DFT results

At the HSE level, Pt substituting for Si (6-fold site) in γ-Si3N4 [Fd-3m] (4.17% Pt) shows a lattice constant a of 7.751 Å, a mean distance from the doped site to its 6 nearest neighbours of 2.008 Å and a change in volume per atom of 1.549 %.